Calculated properties

With hybrid DFT (HSE06), we obtain for Ga4MnPt5 (space group P4/mmm, No. 123) a calculated E_gap of 0.00 eV.
With DFT (r2SCAN), we obtain for BiLaS (space group P4/nmm, No. 129) (remark: doubtful) a DOS within ~0.4 eV of EF of 0.158 states/eV per atom.
Calculations on Rb2SCl4 (space group I4/mmm) with hybrid DFT (HSE06) yield an E_f of -1.19 eV per atom.
With GW (G₀W₀@r²SCAN), we obtain for Zn5OTe4 (space group I-4) an absorption edge at α = 10 μm⁻¹ of 2.701 eV, a reflectivity at 589 nm of 26.06 %, a 589 nm refractive index of 3.075, an Im(ñ) at 589 nm of 0.167, a 193 nm refractive index of 1.969 and an Im(ñ) at 193 nm of 2.336.
With SevenNet-l3i5 (machine-learned potential), we obtain for CaFeGe2Ir (space group I-4m2, No. 119) an E_f of -0.50 eV per atom.
Calculations on MgGeSbAs (space group C2) (C2 order with 67% unlike pairs) with DFT (r2SCAN) yield a volume of 27.9 A^3/atom.
Calculations on Cu2ZnSnS4 (space group Ama2) with DFT-LDA yield a DOS within ~0.4 eV of EF of 0.297 states/eV per atom.
With hybrid DFT (HSE06), we obtain for Al2FeSr (space group P21/m, No. 11) a volume of 22.9 A^3/atom.
Calculations on Co3Mn5Ta3Zn (space group P3m1, No. 156) with DFT (PBEsol) yield a magnetic moment per atom of 0.10 Bohr magnetons per atom.
With rev-vdW-DF2, we obtain for β-tantalum heminitride a DOS within ~0.2 eV of EF of 0.351 states/eV per atom.
Calculations on RbTaP2O8 (space group C2/m) (+0.5% uniaxial strain along [001]) with DFT (PBEsol) (remark: doubtful) yield a me* of 1.19 m0.
With DFT (PBEsol), we obtain for InPdPtY (space group P63mc, No. 186) a mass density of 10.65 g cm⁻³, a mean nearest-neighbour distance of 2.791 Å, a lattice parameter a of 4.534 Å, a unit-cell parameter c of 8.849 Å and a mean distance d_avg of the 8 nearest atoms from the Y site of 2.986 Å.